formula & space group & functional & average volume per atom [Å3/atom] \\
\hline
HgZn₃Se₂Te₂ & Cm & DFT-LDA & 26.7 \\